First-principles data

## LiRuGe [Cmcm]
r²SCAN results
formation enthalpy: -0.3 eV atom⁻¹

## NaErSe2 [R-3m]
r²SCAN results
formation enthalpy: -2.0 eV atom⁻¹

## NaNbMoO6 [Ima2]
r2SCAN+U results
formation enthalpy: -2.4 eV atom⁻¹

## NbSeS [P63/mmc]
GGA-PBE results
formation enthalpy: -1.0 eV atom⁻¹

## K2SbF5 [Cmcm]
r²SCAN results
formation enthalpy: -2.8 eV atom⁻¹

## Pt3AuBi8 [R-3]
r2SCAN+rVV10 results
formation enthalpy: -0.2 eV atom⁻¹

## Ni5GaSb3 [P-6m2]
r²SCAN results
formation enthalpy: -0.3 eV atom⁻¹

## Ni3Pd2Sb6 [P3m1]
r²SCAN results
formation enthalpy: -0.3 eV atom⁻¹

## CaPt3B [Pm-3m]
r2SCAN+rVV10 results
formation enthalpy: -0.6 eV atom⁻¹

## Mn4Al5Bi [P4/nmm]
r²SCAN results
formation enthalpy: -0.2 eV atom⁻¹

## Th2PbN [P4/nmm]
r²SCAN results
formation enthalpy: -1.1 eV atom⁻¹

## La3InB [Pm-3m]
r2SCAN+rVV10 results
formation enthalpy: -0.3 eV atom⁻¹